DFT results

DFT-HSE06 predicts that the Ni2TiHf (11-20) surface (R-3m, No. 166) (8.3 Å thick) (remark: doubtful: it includes the strain energy of another functional's geometry) has a surface formation energy of 2.04 J/m².
MACE-MPA-0 (machine-learned potential) predicts that the AlGa2LaMg (100) surface (I-4m2, No. 119) (6.5 Å thick) has a surface formation energy of 0.98 J/m².